First-principles data

Q: What does r²SCAN+rVV10 give for the reaction Pt(MeCp)Me3 → Pt(MeCp)Me2* + Me* (dissociative adsorption) on bare Rh(111) (0.99 nm² cell) (remark: r2SCAN+rVV10's magnetism here may be an artefact)?
A: The Bader net atomic charge on the reacting Rh atom, transition state is 0.03 e, the Bader net atomic charge on the reacting Pt atom, transition state is 0.49 e and the Bader net atomic charge on the reacting C atom, transition state is -0.35 e.